DFT results

compound  symmetry  method  energy of formation [eV/atom]
LiIn2SbTe2  I-4m2  HSE06  -0.6